When Zr2Pd2Zn (P4/mbm) is calculated with r2SCAN meta-GGA, the volume per atom is 18.4 Å3/atom.
When Sc2CuSi2 (C2/m) is calculated with r2SCAN meta-GGA, the density of states at the Fermi energy is 0.55 per eV per atom.